Computed values

crystal	symmetry	system	observed	theory	remark	formation energy [eV per atom]
cubic Sr2PbSnO6	Fm-3m	-	-	DFT-LDA	doubtful: it includes the strain energy of another functional's geometry	-2.22
orthorhombic Ge3Si2C3	Amm2	-	-	MS2	doubtful: it includes the strain energy of another functional's geometry	0.75
6H-SiC	P63mc	started as P63mc (form 1)	formation enthalpy = -65.2 kJ/mol (6H, 298 K)	DFT (PBEsol)	-	-0.27
CaTi4O8	R-3m	-	-	DFT (PBE)	doubtful: it includes the strain energy of another functional's geometry	-2.94
orthorhombic ZrNbFe2	Amm2	-	-	rSCAN	doubtful: it includes the strain energy of another functional's geometry	0.23
Zr5C2N3	R-3m	-	-	PET-OMat-S (machine-learned potential)	-	-1.50
trigonal Hf2Sn2PtSe10	P3m1	-	-	SCAN	doubtful: it includes the strain energy of another functional's geometry	-0.82
rhombohedral Au4GaPb	R3	-	-	PET-OMat-S (machine-learned potential)	-	-0.05
tetragonal RuAl3	P4_2/mnm	-	-	DFT (PBEsol)	-	-0.44
cubic Ca2FeCoO6	Fm-3m	-	-	DFT-LDA	-	-2.18
tetragonal ScInN2	P4/mmm	-	-	DFT-LDA	-	-1.09
trigonal MgCd3S2Se2	P3m1	-	-	PET-MAD-S 1.6 (machine-learned potential)	-	-0.99
orthorhombic Rb2CdSnIBr5	Pmmm	-	-	PET-OMat-S (machine-learned potential)	-	-1.27
hexagonal Ni4MgSi	P-6m2	-	-	DFT (PBEsol)	-	-0.28
hexagonal Ni2TeSe	P-6m2	-	-	PET-OMat-S (machine-learned potential)	-	-0.19
orthorhombic As2CoAlO6	Pmm2	-	-	rev-vdW-DF2	-	-1.44
tetragonal Al2TaNbO8	I-4	-	-	DFT (PBE)	-	-2.82
wurtzite cadmium monosulfide	-	-	formation enthalpy = -162 kJ/mol (α (hexagonal), 298 K)	optB88-vdW	-	-0.80
orthorhombic GdAuAl	Pnma	-	-	PBE+U	-	-0.77
monoclinic CoPdSi2	P2_1	-	-	r2SCAN+rVV10	doubtful: it includes the strain energy of another functional's geometry	-0.33
tetragonal strontium zirconium trioxide	-	-	SrZrO3 (Pnma): formation enthalpy = -1767.3 kJ/mol (298 K)	vdW-DF	-	-3.58
orthorhombic SnGe2TiO8	Cmm2	-	-	DFT (PBEsol)	-	-2.08
SrHfRu2Si2	P4mm	-	-	MACE-MPA-0 (machine-learned potential)	-	-0.55
cubic CrSi (chromium monosilicide)	F-43m	-	CrSi (P213): formation enthalpy = -53.6 kJ/mol	MACE-MPA-0 (machine-learned potential)	-	1.00